Calculated properties

Within B3LYP-D4/C-PCM with no outer waters, [In(C₂H₃N₃)(H₂O)₅]3+ (solvent: water) (octahedral, singlet, ligand bound by 1 ring N, protonated at ring N; ligand, in any protonation state: 1,2,4-triazole) is found to have a distance from the most positive H to its bonded O atom of 0.974 angstrom, a zero-point vibrational energy of 490.2 kJ mol⁻¹ and a co-ordination number of the indium centre of 6.
Within B3LYP-D4/C-PCM with no outer waters, the monocation [Ce(C₂H₃O₂)₂(H₂O)₆]⁺ in water solution (capped square antiprismatic, doublet, ligand bound by 3 carboxyl O; ligand, in any protonation state: acetate) is found to have a distance from the most positive H to its bonded O atom of 0.970 angstrom, a zero-point vibrational energy of 640.7 kJ mol⁻¹ and a co-ordination number of the cerium centre of 9.
Within B3LYP-D4/C-PCM with no outer waters, aqueous [Sr(C2O4)(H2O)6] (square antiprismatic, singlet, ligand bound by 2 carboxyl O; ligand, in any protonation state: oxalate) is found to have a distance from the most positive H to its bonded O atom of 0.970 angstrom, a zero-point vibrational energy of 431.5 kJ mol⁻¹ and a co-ordination number of the strontium centre of 8.
Within B3LYP-D4/C-PCM with no outer waters, [Fe(H₂O)₆]3+ (solvent: water) (spin-5/2 octahedral complex) is found to have a distance from the most positive H to its bonded O atom of 0.974 angstrom, a zero-point vibrational energy of 389.2 kJ mol⁻¹ and a co-ordination number of the iron centre of 6.
Within B3LYP-D4/C-PCM with no outer waters, the monocation [Ga(H₂PO₄)(OH)(H₂O)₄]⁺ in water solution (octahedral, singlet, ligand bound by 1 phosphoryl O, protonated at phosphoryl O ×2; ligand, in any protonation state: phosphate) is found to have a distance from the most positive H to its bonded O atom of 0.972 angstrom, a zero-point vibrational energy of 399.4 kJ mol⁻¹ and a co-ordination number of the gallium centre of 6.
[Ga(HS)(H₂O)₅]²⁺(aq) (octahedral, singlet; ligand, in any protonation state: sulfide) was studied in B3LYP-D4/C-PCM with no outer waters, where its distance from the most positive H to its bonded O atom equals 0.974 angstrom, its zero-point vibrational energy equals 353.3 kJ mol⁻¹ and its co-ordination number of the gallium centre equals 6.
[Co(C₃H₄N₂)(H₂O)₅]²⁺(aq) (octahedral, quartet, ligand bound by 1 ring N, protonated at ring N; ligand, in any protonation state: pyrazole) was studied in B3LYP-D4/C-PCM with no outer waters, where its distance from the most positive H to its bonded O atom equals 0.971 angstrom, its zero-point vibrational energy equals 512.5 kJ mol⁻¹ and its co-ordination number of the cobalt centre equals 6.
Within B3LYP-D4/C-PCM with no outer waters, the neutral complex [Cu(NO₂)(H₂O)₃] in water (roughly tetrahedral, singlet, ligand bound by 1 N; ligand, in any protonation state: nitrite) is found to have a distance from the most positive H to its bonded O atom of 0.971 angstrom, a zero-point vibrational energy of 215.9 kJ mol⁻¹ and a co-ordination number of the copper centre of 4.